DFT results

LC-ωPBE-D3(BJ)/SMD//B3LYP-D4 predicts that Ga-O bond breaking by H<sub>2</sub>SO<sub>4</sub>(aq) in Ga<sub>2</sub>O<sub>3</sub> modeled as a Ga(OH)<sub>2</sub>(H<sub>2</sub>O)-OGa(OH)<sub>2</sub>(H<sub>2</sub>O) cluster (microsolvated by 3 additional H2O, c(preassociated etchant) = 1 mol/L, entering ligand first adds to the metal center) (remark: this method missed its lab check; includes the metal's uptake of water; the metal may hold too few waters; forms with a further bridge, which can be much lower, were left out) has a Gibbs energy of the reactant complex relative to the separated reactants (25 °C) of -54.9 kJ/mol, a Gibbs energy of the first transition state relative to the separated reactants (Ga-O forms, 25 °C) of -36.3 kJ/mol, a Gibbs energy of the second transition state relative to the separated reactants (Ga-O breaks and H transfer, 25 °C) of -12.2 kJ/mol and a Gibbs energy of the product complex relative to the separated reactants (25 °C) of -57.2 kJ/mol. GGA-PBEsol gives cubic Ru (Fm-3m, #225) (tensile loading in the [110] direction, uniaxial stress state) (remark: past the first instability in r2SCAN) a true tensile stress (at 17.5% tensile strain) of 39.2 GPa.